DFT results

Compound & Space group & System & Functional & Result \\
\hline
Sc3Ni2Ir & P-3m1 & 193Ir Mössbauer spectrum & r2SCAN & ΔEQ(Ir) -0.16 mm/s; zz component of the Ir electric-field-gradient tensor in its principal axis system -1.02 ×10²¹ V/m²; Ir-site field-gradient asymmetry parameter 0.00 \\
CoPdAu & P4/nmm & 197Au Mössbauer spectroscopy & r2SCAN & ΔEQ(Au) 0.09 mm/s; zz component of the Au electric-field-gradient tensor in its principal axis system 0.82 ×10²¹ V/m²; Au-site field-gradient asymmetry parameter 0.00 \\
Ti4AuGaN2 & P-6m2 & 197Au Mössbauer spectroscopy & r2SCAN & ΔEQ(Au) -3.87 mm/s; zz component of the Au electric-field-gradient tensor in its principal axis system -36.5 ×10²¹ V/m²; Au-site field-gradient asymmetry parameter 0.00 \\
Ra2BiIrO6 & Fm-3m & 193Ir Mössbauer spectrum & r2SCAN & ΔEQ(Ir) 0.00 mm/s \\
Sr3Pd2Au & Cmmm & 197Au Mössbauer spectroscopy & r2SCAN & ΔEQ(Au) -0.16 mm/s; zz component of the Au electric-field-gradient tensor in its principal axis system -1.38 ×10²¹ V/m²; Au-site field-gradient asymmetry parameter 0.73 \\
Ba5Au2Zn5 & C2/m & 197Au Mössbauer spectroscopy & r2SCAN & ΔEQ(Au) 2.81 mm/s; zz component of the Au electric-field-gradient tensor in its principal axis system 25.5 ×10²¹ V/m²; Au-site field-gradient asymmetry parameter 0.48 \\
SrCrIrP2 & I-4m2 & 193Ir Mössbauer spectroscopy & r2SCAN & ΔEQ(Ir) 2.19 mm/s; zz component of the Ir electric-field-gradient tensor in its principal axis system 14.2 ×10²¹ V/m²; Ir-site field-gradient asymmetry parameter 0.00 \\
SrIr2Sn2 & I4/mmm & 193Ir Mössbauer spectroscopy & r2SCAN & ΔEQ(Ir) -0.93 mm/s; zz component of the Ir electric-field-gradient tensor in its principal axis system -6.06 ×10²¹ V/m²; Ir-site field-gradient asymmetry parameter 0.00 \\
NiAuTe2 & R-3m & 197Au Mössbauer spectroscopy & r²SCAN+rVV10 & ΔEQ(Au) -4.09 mm/s; zz component of the Au electric-field-gradient tensor in its principal axis system -38.6 ×10²¹ V/m²; Au-site field-gradient asymmetry parameter 0.00 \\
Ca8Mg2Au & C2/m & 197Au Mössbauer spectroscopy & r2SCAN & ΔEQ(Au) -2.66 mm/s; zz component of the Au electric-field-gradient tensor in its principal axis system -24.0 ×10²¹ V/m²; Au-site field-gradient asymmetry parameter 0.51 \\
Pd15AuSn4 & P4/mmm & 197Au Mössbauer spectroscopy & r2SCAN & ΔEQ(Au) 0.25 mm/s; zz component of the Au electric-field-gradient tensor in its principal axis system 2.36 ×10²¹ V/m²; Au-site field-gradient asymmetry parameter 0.00 \\
Au2GeSb & Pmmn & 197Au Mössbauer spectroscopy & r2SCAN & ΔEQ(Au) -0.87 mm/s; zz component of the Au electric-field-gradient tensor in its principal axis system -7.89 ×10²¹ V/m²; Au-site field-gradient asymmetry parameter 0.49 \\
AuSbTe & P21/c & 197Au Mössbauer spectrum & r²SCAN+rVV10 & ΔEQ(Au) 3.17 mm/s; zz component of the Au electric-field-gradient tensor in its principal axis system 29.0 ×10²¹ V/m²; Au-site field-gradient asymmetry parameter 0.44 \\
BaIrZnGa2 & P4/mmm & 193Ir Mössbauer spectrum & r2SCAN & ΔEQ(Ir) -0.21 mm/s; zz component of the Ir electric-field-gradient tensor in its principal axis system -1.38 ×10²¹ V/m²; Ir-site field-gradient asymmetry parameter 0.00 \\
Nb2MoIr & P4/mmm & 193Ir Mössbauer spectrum & r2SCAN & ΔEQ(Ir) 3.13 mm/s; zz component of the Ir electric-field-gradient tensor in its principal axis system 20.3 ×10²¹ V/m²; Ir-site field-gradient asymmetry parameter 0.00 \\
Y6IrSe5 & C2/m & 193Ir Mössbauer spectroscopy & r2SCAN & ΔEQ(Ir) 2.72 mm/s; zz component of the Ir electric-field-gradient tensor in its principal axis system 16.9 ×10²¹ V/m²; Ir-site field-gradient asymmetry parameter 0.52 \\